Crystal	Space group	Case	Method	Surface energy [J/m²]
(10-10) SnTe surface	P6_3/mmc, #194	-	r2SCAN+rVV10	0.4
(111) Pd3Ge surface	Pnma, #62	-	r²SCAN	1.4
(101) Sc5Pd4Pt5ZnSn4 surface	I-4, #82	-	r²SCAN	1.4
(0001) Ni2Rh3Pt10Ag3 surface	P-3m1, #164	-	r²SCAN	1.2
(011) Ca13Pb2Ti15Tc2O48 surface	P1, #1	-	r²SCAN	1.2
(001) Hg3ZnS4 surface	I-42m, #121	-	r²SCAN	0.2
(102) Ca2As2O7 surface	P4_12_12, #92	-	r²SCAN	0.9
(101) ScRhB2 surface	Pnma, #62	-	r²SCAN	2.2
LaCu16Ga8Al7Te32	P-4	(201) surface	r²SCAN	0.4
(11-20) Ni2Si3P3 surface	R-3, #148	spin-restricted	r²SCAN	1.2
(100) CaO2 surface	Pa-3, #205	-	r2SCAN+rVV10	0.9
(201) TiS3 surface	P2_1/m, #11	-	r2SCAN+rVV10	0.3